rutile titanium(IV) oxide, Ru_Ti, M_tot = 2 μ_B at q = 0, M_tot = 1 μ_B at q = -1 by HISS (remark: depends on the cell's size; such barriers missed their lab check, and real ones can be far lower) → classical capture barrier from the configuration-coordinate curves (electron capture at charge 0) 0.20 eV, Marcus capture barrier (electron capture at charge 0) 0.18 eV
β-trisilicon tetranitride (space group P6₃/m), Bi_Si, orientationally averaged, -1 charge state, Bi displaced on relaxation into an interstitial–vacancy-like pair, without phonon–carrier scattering by HSE06 (partly with r2SCAN force constants) + T-matrix and Boltzmann transport (remark: the same calculation in r2SCAN missed its lab check on dopants that give free carriers; the defect's scattering is probably a little low; this method makes the pure crystal's conductivity far too high) → lattice thermal conductivity at 300 K (1e17 defects/cm³) 202 W/(m K), lattice thermal conductivity at 300 K (1e18 defects/cm³) 189 W/(m K), lattice thermal conductivity at 300 K (1e19 defects/cm³) 136 W/(m K), lattice thermal conductivity at 300 K (1e20 defects/cm³) 50.5 W/(m K)
a-InGaZnO (In:Ga:Zn = 3:1:2), O atom (bonded to 1 Ga and 3 Zn; 2.94 Å from the defect) at an O vacancy with one H 3.6 Å away (charge -1; as H on metal; the missing O was bonded to 3 In and 1 Ga; the metals nearest to the vacant site are Zn at 1.5 Å, Ga at 1.6 Å, In at 2.5 Å, Zn at 2.8 Å and Zn at 3.5 Å) by LAK on r2SCAN geometries (remark: such values missed their lab check; a learned potential made the glass; it may ionize in a larger cell; metals trap two of the electrons, and in HSE06 such forms are almost never as stable as charge +1) → quadrupole coupling C_Q of ¹⁷O -3.76 MHz
rearranged form of hydroxylated tetragonal SrTiO3(001), SrO-ended, with OH that bridge two Sr and lattice OH, after replacing 6.6 OH per nm² by Cl, removal of one surface atom as SrCl2(g), 1.21 nm² cell by RPBE//r2SCAN+rVV10 (remark: not checked against measurements; a rebuilt layer, which a real surface needn't reach; an upper bound) → removal energy (at the easiest site found, with any ligands taken from the surface) 2.47 eV